Calculated properties

| Crystal | Space group | Case | Method | Remark | Result |
|---|---|---|---|---|---|
| H_i defect in amorphous In-Sn-Zn oxide, cation ratio In:Sn:Zn = 3:1:2 | - | N = 145 atoms, sample 5 | DD-PBE0 | a learned potential made the glass; not checked against measurements | charge transition level ε(+1/-1) below the CBM using the lowest-energy site of each charge state (-1 state restricted to the hydride) -1.05 eV; defect level +1/-1 below EC (positive = below the CBM), with each charge state at its minimum-energy site -0.61 eV |
| pristine Pt(111) surface | - | reaction Pt(MeCp)Me3 → Pt(MeCp)Me2* + Me* (dissociative adsorption), cell cross-section 1.07 nm² parallel to the surface | r²SCAN+rVV10 | not checked against measurements; its electronic state is in doubt | energy of the product relative to the separated reactants -2.65 eV |
| V_In near the Al2O3/In0.5Ga0.5As(110) interface | - | 7.0 Å toward the In0.5Ga0.5As interior from interface 2, at the lower (110) face of In0.5Ga0.5As against Al2O3, 4 As neighbour shell | HSE06 | one site in one model; this method missed its lab check | 75As isotropic hyperfine interaction at the main spin-bearing atom, charge state -2 314.5 MHz |
| the gas-phase silylation Mo(CH2CHCH2)Cp(CO)2 + Si2Cl6 → Mo(SiCl3)Cp(CO)2 + SiCl3CH2CHCH2 | - | - | PW6B95-D3(BJ)//ωB97X-D3(BJ) | not checked against measurements; an atom bridges the metal and another atom in the product | molar reaction enthalpy ΔrH at T = 298 K 6.9 kJ mol⁻¹ |
| gas-phase dissociative electron attachment e⁻ + B(NH2)(NHtBu)2 → B(NHtBu)2 + NH2⁻ | - | - | PBE0-D3(BJ)//ωB97X-D3(BJ) | not checked against measurements | thermodynamic threshold energy at 0 K 4.44 eV |
| dissociation of adsorbed Ir(C2H4)2(acac) into adsorbed Ir(C2H4)2 and adsorbed acetylacetonate on the (100) surface of Ir | - | acac: acetylacetonate | harmonic transition-state theory on rev-vdW-DF2 | this method missed its lab check on barriers; it probably has a faster way to split; DFT didn't follow the whole path | decadic logarithm of the forward rate coefficient in s⁻¹ at 200 °C 10.8; decadic logarithm of the forward rate coefficient in s⁻¹ at 300 °C 11.3; decadic logarithm of the forward rate coefficient in s⁻¹ at 400 °C 11.6; log10 γ at 300 °C, γ = reaction probability per gas-surface collision 0.0 |
| amorphous mixed oxide of indium, gallium and zinc in the atomic proportions 3:1:2 | - | O atom (bonded to 3 In and 1 Zn; 3.08 Å from the defect) at an O vacancy holding two H (charge 0; as two H on metals; the missing O was bonded to 2 In, 1 Ga and 1 Zn; nearest metals In at 2.0 Å, In at 2.2 Å, Ga at 2.3 Å, Zn at 2.8 Å and Ga at 3.3 Å) | r2SCAN | not checked against measurements; a learned potential made the glass; includes a lasting rearrangement of the glass; with the core hole its sign may differ | O 1s binding energy shift in the initial-state approximation, relative to the O mean in the pristine film -0.12 eV; O 1s BE shift (initial state only, same atom, defective minus pristine) 0.00 eV |
| polar Pca2₁ Hf0.25Zr0.75O2 containing Ga on 6.25% of cation sites together with compensating O-site vacancies on 1.56% of O sites | - | unstressed, one Zr23Hf7Ga2O63 special quasi-random structure, single-domain, long axis labelled 1, positive 3 along the polarization relative to the fluorite parent phase | PBEsol | not checked against measurements | piezoelectric coefficient e33 -1.18 C/m2; piezoelectric coefficient e31 -1.19 C/m2; piezoelectric coefficient e32 -1.66 C/m2; piezoelectric coefficient e15 -0.22 C/m2; piezoelectric coefficient e24 1.00 C/m2 |
| aqueous In(OH)F(H2O)-NHIn(OH)2(H2O) + HF reaction (In–N cleavage, InN cluster model) | - | 3 additional explicit H₂O, etchant at 1 mol L⁻¹, path starting with binding of the new group at the metal center | LC-ωPBE-D3(BJ)/SMD//B3LYP-D4 | this method missed its lab check; includes the metal's uptake of water; the metal may hold too few waters; forms with a further bridge, which can be much lower, were left out | Gibbs free energy of association of the separated reactants into the reactant complex at 25 °C -53.9 kJ mol⁻¹; ΔG‡(TS1) vs. separated reactants (In–F formation, 25 °C) -24.9 kJ mol⁻¹; free energy at 25 °C of the intermediate with the bond unbroken and a new non-aqua ligand on the metal centre, relative to the isolated reactants -64.8 kJ mol⁻¹; ΔG of the product complex vs. separated reactants (25 °C) -72.1 kJ mol⁻¹ |
| cubic ScAl | Pm-3m | Pt diffusion by exchange with a vacancy, on the Sc sublattice, in a pair with one Sc vacancy | optB86b-vdW on r²SCAN geometries | not checked against measurements; may not be converged with the cell's size | impurity–vacancy binding energy (positive if attractive) 0.11 eV |
| CH2CHCHCH2/Ni2Al3(10-11) (Al-terminated) | - | - | rev-vdW-DF2 | this method missed its lab check on binding energies | harmonic Gibbs free energy of adsorption at 10 Pa and 200 °C -1.20 eV; harmonic Gibbs free energy of adsorption at 10 Pa and 300 °C -0.91 eV; harmonic Gibbs free energy of adsorption at 10 Pa and 400 °C -0.64 eV |
| surface reaction of adsorbed MoOCl4 with adsorbed H, giving adsorbed MoOCl3 and HCl, on Si-terminated tetragonal MoSi2(112) carrying 7.3 pre-adsorbed H per nm² | - | 1.24 nm² of surface per periodic cell | rev-vdW-DF2 | the surface itself rearranges; the layer rearranges into a higher form than its reference, and a lower one may exist; the barrier may be too low, as DFT didn't follow the whole path; DFT didn't follow the whole path; further bonds break past the saddle | TS Mo···Cl distance (bond cleavage) 3.31 Å; Cl-H bond length in the transition state (forming bond) 1.34 Å; imaginary frequency of the transition state (magnitude, rigid slab) 62 cm-1; net adsorbate charge at the transition state from Bader analysis -1.37 e; ZPVE correction to the forward barrier height -0.03 eV |
| cubic ordered Mg0.125Zn0.875Se | F-43m | Sn atom occupying a Zn lattice site, ordered alloy, Wyckoff position 4b, coordinated by 4 Se at an average distance of 2.47 Å | G₀W₀@r²SCAN + r²SCAN relaxation energies | the host's gap may be too narrow; not converged with the cell's size; not checked against measurements | (2+/+) CTL above the VBM 1.34 eV; (+/0) CTL above the VBM 1.69 eV |
| α-quartz SiO2 | P3221 | Re on Si's site, charge 0, spin 1/2, about C2 symmetry, nucleus: Re with 4 O at 1.86 to 1.89 Å, part of the defect and with the most spin | DD-PBE0 on HSE06 geometries | transition-metal guests' couplings missed their lab check; the orbital term is left out, and may be large | anisotropic ¹⁸⁷Re hyperfine constant b (A∥ = a + 2b) -231 MHz |
| hydroxylated monoclinic ZrO2(-111), with 4.5 bridging OH per nm² | - | surface O atom (bonded to 3 Zr, and to B of the adsorbate; 0.9 Å below the adsorbate-free surface's top heavy atom) beside intact adsorbed BF3, coverage 0.75 per nm² | PBEsol ΔSCF on r²SCAN+rVV10 geometries | its lab check passed, but had no case like this; a bond of the surface opens | O 1s core ionization energy (relative to the vacuum level of the surface with no adsorbate, calibrated using one experimental peak) 536.15 eV; EB(O 1s) − EB(substrate O 1s) 1.32 eV |
| dimerized Si(100) slab (2×1 reconstruction, one terminal H per dimer atom) | - | band of the symmetric C-H stretch of CH3 bonded to C (one mode per cell) at the reacting site after the step Si-H* + Ru(EtCp)(dmpd) → Si-Ru(EtCp)* + Hdmpd (dmpd = 2,4-dimethylpentadienyl), cell covering 1.2 square nanometres | PBEsol | the product may have lower forms | vibrational frequency in the harmonic approximation 2942 cm-1 |
| pristine bixbyite-type In2O3(111) | - | surface O atom (bonded to 3 In, and to Hf of the adsorbate; 0.2 Å above the adsorbate-free surface's top heavy atom) beside intact adsorbed HfCl4, at a coverage of 0.56/nm² | r²SCAN on r²SCAN+rVV10 geometries | partly dissociated, with a bond stretched by over 18%; at best metastable, as a reacted form is lower | ground-state QTAIM charge of O -1.28 e; QTAIM charge of O in the presence of the core hole, including the hole's charge -0.80 e |
| clean wz-ZnO(10-10) surface | - | surface O atom (bonded to 2 Zn, and to W of the adsorbate; 0.3 Å above the adsorbate-free surface's top heavy atom) beside the adsorbed product of the step WF6 → WF5* + F*, at a coverage of 0.75/nm² | r²SCAN+rVV10 | the product may have lower forms | min. O-Zn bond distance 2.09 Å; maximum bond distance r_max(O–Zn) 2.10 Å; distance from surface O to the bonded W atom of the adsorbate 1.81 Å |
| tetragonal zirconium trialuminide | I4/mmm | free-standing 0.44 nm thick (101) film, D0₂₃ structure, symmetric Al-terminated slab of 9 layers, cut 0.49 Å above the next Al atomic plane | PBEsol on rescaled r²SCAN geometries | this method missed its lab check on elements' work functions; the relaxation wasn't fully converged | WF 4.37 eV |
| clean Ge(001)-2×1 | - | reaction H2S(g) → SH* + H* (dissociative adsorption) at the two atoms of one dimer (bare Ge and bare Ge), 2.56 nm² cell | r²SCAN+rVV10 | - | d(S–Ge) at the TS (bond formed) 2.42 Å; d(H–Ge) at the TS (bond formed) 1.89 Å; R(S-H) in the transition-state geometry, bond broken 1.64 Å; νi(TS), lower bound 786 cm-1 |
| hexagonal Ta5N6 | P6_3/mcm | C interstitial, minimum-energy C_N kick-out configuration, C adjacent to 1 N, N host atoms displaced from lattice sites, C from diamond | RPBE on rescaled r²SCAN geometries | not checked against measurements; the real crystal is probably full of vacancies, unlike this ideal one | solution energy E_sol excluding zero-point energy 3.64 eV |
| the reaction SiH2Cl2* → SiHCl2* + H* on Si-terminated TaSi2(10-12) precovered with 3.9 N(CH3)2 per nm² | - | 1.53 nm² cell | r²SCAN+rVV10//rev-vdW-DF2 | the same calculation in rev-vdW-DF2 missed its lab check on clean surfaces' barriers; the layer rearranges into a higher form than its reference, and a lower one may exist; the surface itself rearranges; getting through the layer probably has a higher barrier | activation energy of the reverse reaction from the separately adsorbed products 0.41 eV |
| monoclinic hafnium dioxide | - | W atom occupying a Hf lattice site complexed with a missing Hf atom, charge -1, spin 1/2, about C1 symmetry, nucleus: O with 4 Hf at 2.12 to 2.25 Å, 2.74 Å from the atom with the most spin | r²SCAN on HSE06 geometries | this charge is never the stable one | ¹⁷O nuclear quadrupole coupling e²Qq/h -0.60 MHz; integrated spin magnetization in the atom's Voronoi volume 0.019 electrons |
| reaction Ti(NH2)Cp2* + H* → Ti(NH2)(Cp)* + CpH* on N/Ti-terminated TiN(100) | - | - | rev-vdW-DF2 | this method missed its lab check; the saddle is only one stage's, and another may be higher; the barrier may be far too high, as the path may not begin at the reactant's lowest pose; DFT didn't follow the whole path | Ea relative to separately adsorbed reactants 0.99 eV |
| fluorinated α-Al2O3(0001), with 5.1 terminal F and 5.1 bridging F per nm² | - | etch step *AlF2 + *O + HF(g) + H2O(g) → *AlF2-F + *O-H + H2O(g) (HF splitting its H-F bond over AlF2 and O, with H2O as the proton's relay), 1.37 nm² cell | RPBE//r²SCAN+rVV10 | not checked against measurements | reaction energy E_rxn (separated reactants to separated products, best of the sites sampled) -0.28 eV |
| zinc-blende indium(III) antimonide | F-43m | Gd atom occupying an In lattice site, using elemental reference phases for the atomic chemical potentials | r²SCAN+rVV10 with HSE06 band edges | an unsure finite-size correction; the guest's 4f shell is frozen; not checked against measurements | defect formation energy E^f for a mid-gap Fermi level -0.59 eV; most stable charge state with the Fermi level at midgap 0.00 e |
| HCHO(ads) → CH2(ads) + O(ads) on RuAl(110) with mixed Al/Ru termination | - | - | optB88-vdW//rev-vdW-DF2 | the same calculation in rev-vdW-DF2 missed its lab check | ETS − EIS, with the adsorbed reactant as initial state 0.66 eV; transition-state energy referenced to the vapor-phase reactant -0.97 eV |
| amorphous mixed oxide of indium, gallium and zinc in the atomic proportions 2:1:1 | - | O atom (bonded to 3 In and 1 Zn; 2.94 Å from the defect) at an O vacancy with one H 2.6 Å away (charge -1; as H on metal; the missing O was bonded to 1 In, 1 Ga and 2 Zn; the metals nearest to the vacant site are Ga at 1.6 Å, In at 1.7 Å, Zn at 2.2 Å, Zn at 2.3 Å and Zn at 3.6 Å) | r2SCAN | not checked against measurements; a learned potential made the glass; metals trap two of the electrons, and in HSE06 such forms are almost never as stable as charge +1; without the cell's charged background, about 0.2 eV higher per unit of positive charge; with the core hole its sign may differ | O 1s binding energy shift in the initial-state approximation, relative to the O mean in the pristine film -0.14 eV; O 1s BE shift (initial state only, same atom, defective minus pristine) -0.23 eV |
| adsorbate-free β-Si3N4(10-10) | - | surface N atom (bonded to 3 Si; 2.0 Å below the adsorbate-free surface's top heavy atom; one of 3 alike) beside intact adsorbed HNMe2, at a coverage of 0.76/nm² | HSE06 ΔSCF on r²SCAN+rVV10 geometries | its lab check passed, but had no case like this; a bond of the surface opens | N 1s core ionization energy (relative to the vacuum level of the surface with no adsorbate, calibrated using one experimental peak) 403.31 eV; EB(N 1s) − EB(substrate N 1s) -0.28 eV |
| 4H-silicon carbide | - | Be atom occupying a Si lattice site complexed with a Ti atom occupying a Si lattice site, 4H, charge state 0, S = 1, Si(h) and Si(k) sites, approx. Cs symmetry | PBEsol on HSE06 geometries | such values missed their lab check; not corrected for spin contamination | spin-spin contribution to the zero-field splitting D 1545 MHz; unsigned ZFS E value (electron spin dipolar term only) 261 MHz |
| lone Mo adatom on an octahedrally coordinated (1T) SnS2 monolayer | - | - | HSE06+D3(BJ)//r²SCAN+rVV10 | the same calculation in r2SCAN+rVV10 missed its lab check on metal adatoms | ΔE_ads from the free atom (negative = exothermic) -4.324 eV |
| F_i in a-In-Ga-O (In:Ga = 1:5) | - | site average | DD-PBE0 + transition-state theory with r²SCAN prefactors | a learned potential made the glass; not checked against measurements; a lower hop is often missed; one hop doesn't show how mobile it is | log10 of the F hopping rate in s⁻¹ over the lowest barrier, charge state -1, at 100 °C 0.5; log10 of the F hopping rate in s⁻¹ over the lowest barrier, charge state -1, at 250 °C 4.0; log10 of the F hopping rate in s⁻¹ over the lowest barrier, charge state -1, at 400 °C 6.0 |